Computed values

HfZrO4 (P4/mmm) | SevenNet-0 (machine-learned potential) | mean atomic volume 11.1 Å3/atom
Ba2LaCu2InO7 (Pmm2) | PBEsol | formation energy per atom -2.07 eV/atom
Al2AsGa2P3 (#6), +1.6% uniaxial strain along [100] | LDA | electron band mass 0.25 mₑ
PbSiGe2 (P-4m2) | r2SCAN | mass density 6.084 g/cc | mean nearest-neighbour distance 2.513 angstrom | lattice parameter along the a axis 4.154 angstrom | length of lattice vector c 6.018 angstrom | mean distance between the lead site and the 4 closest atoms 2.682 angstrom
CoPtRuSi6 (#44), -0.5% biaxial strain in the (100) plane | CHGNet 0.3.0 (machine-learned potential) (remark: doubtful: it relaxed to a cell whose proportions differ from the given one's by over 8%) | mean atomic volume 14.4 Å3/atom
Pb2SeSO6 (Pm), +2% biaxial strain in the (010) plane | PBE | theoretical Eg (direct) 2.938 eV
GeO8Si2Sn (#71) | rSCAN | hole effective mass mh* harmonically averaged over directions 1.335 mₑ
IrO8Ru3 (#65), +2% biaxial strain in the (010) plane | PBE | mean atomic volume 11.1 Å3/atom